First-principles data

formula; symmetry; system; method; result
IrZr; P2_1/m, monoclinic; -; r2SCAN meta-GGA; B_0 188 GPa
GeWO4; C2/m, monoclinic; (100) facet, against: TiO2; HSE06, as a correction to r2SCAN+rVV10; "E_vac − E_VBM (HSE06) 4.54 eV; HSE06 electron affinity 3.46 eV"
ScSiTe3; R-3, rhombohedral; (0001) facet; r2SCAN+rVV10; E_surf 0.14 J/m2
monoclinic Cr3Te4; -; -; r2SCAN meta-GGA; ΔH_f -0.47 eV per atom
Ga3Co4Ge; Im-3m, cubic; -; r2SCAN meta-GGA; volume per atom 11.7 Å³ per atom
ZnGe2I6; Pm, monoclinic; -; r2SCAN meta-GGA; "calculated density 4.55 g/cm3; energy above the convex hull of competing phases 8 meV atom⁻¹; cohesive energy 2.29 eV per atom"
Au3Hf; Pmmn, orthorhombic; -; r2SCAN meta-GGA; "G 52 GPa; Young modulus 143 GPa"
TiPb2GeO6; Fm-3m, cubic; -; r2SCAN meta-GGA; calculated minimum vertical gap between the valence and conduction bands 2.69 eV
Al2Ru2Ca2B; P4/mmm, tetragonal; -; r2SCAN meta-GGA; B_0 70 GPa
Al2ZnMgGeTe3; Pc, monoclinic; carriers: holes; HSE06 with spin-orbit coupling where it matters, averaged at 300 K, over all directions; average effective mass of holes with the HSE06 hybrid functional 0.39 m_e
Ga4ZrTm; I-4m2, tetragonal; (001) facet; RPBE; ΔE_N (RPBE) -1.05 eV
Fe3Si4O12H2; P1, triclinic; -; r2SCAN+U+rVV10; "G 26 GPa; Young modulus 70 GPa"
Ca4Sb3; I-43d, cubic; -; r2SCAN meta-GGA; B_0 41 GPa
lithium strontium orthosilicate; I-42m, tetragonal; -; HSE06 hybrid DFT; ΔH_f -2.76 eV per atom
Ga5AgSe8; P1, triclinic; -; r2SCAN+rVV10; ΔH_f -0.63 eV per atom
LuO(OH); Pmn21; -; r2SCAN meta-GGA; "elongation of the equilibrium crystal habit 1.08; flatness of the minimum-surface-energy crystal shape 1.64; Wulff area ratio A_{hkl}/A_total for the dominant form 30 %; mean specific surface energy of the Wulff polyhedron 1.03 J/m2"
Hg2W6V3Ti; P4/nmm, tetragonal; -; r2SCAN meta-GGA; "mean specific surface energy of the Wulff polyhedron 0.77 J/m2; Wulff area ratio A_{hkl}/A_total for the dominant form 80 %; flatness of the minimum-surface-energy crystal shape 7.3; elongation of the equilibrium crystal habit 1; Wadell sphericity of the Wulff polyhedron 0.51; energy of formation of a 5 nm nanocrystal 0.134 eV per atom"
Mo2HfMnMg2Ba6O18; I4/mmm, tetragonal; -; r2SCAN+U; "G 90 GPa; Young modulus 223 GPa"
Ni2CdO4; I4_1/amd, tetragonal; -; HSE06 hybrid DFT; "calculated minimum vertical gap between the valence and conduction bands 2.35 eV; calculated density 6.40 g/cm3"
ZrYbS3; R-3, rhombohedral; -; r2SCAN meta-GGA; optical dielectric constant calculated with r2SCAN 19.56
VTi8B18; P6/mmm, hexagonal; -; r2SCAN meta-GGA; "energy above the convex hull of competing phases 1 meV atom⁻¹; DOS(E_F) 0.17 per eV per atom"
YCo2Si3; P-3m1; -; r2SCAN meta-GGA; volume per atom 14.4 Å³ per atom
Mg4CsB3N6; C2/m, monoclinic; -; r2SCAN meta-GGA; ΔH_f -0.99 eV per atom
TaTlF6; R-3, rhombohedral; -; r2SCAN meta-GGA; B_0 20 GPa